θ-CuAl2 with Co substituted on Al sites at the (101)[010] symmetric tilt grain boundary, solute on the Al site 3.5 Å away from the interface plane, boundary area of 0.92 nm² per solute atom | DFT (r2SCAN) (remark: not checked against measurements; a lower structure of the clean boundary exists) | impurity segregation energy with respect to a substitutional lattice site in bulk CuAl2 (negative if bound) -0.07 eV
P substituting for Cu at the coincidence interface of Al-terminated θ-CuAl2(001) with two sheets of graphene, 1.08 nm² per solute atom, 3:20 coincidence of surface unit cells, 15° in-plane rotation, strain in graphene of 3.5% and -0.4% | r2SCAN+rVV10 (remark: not checked against measurements; an idealized interface, with no sites tried inside the graphene; the solute relaxes over 1 Å off that site) | minimum segregation energy over all sites, relative to a substitutional site in bulk CuAl2 (negative if bound) -0.73 eV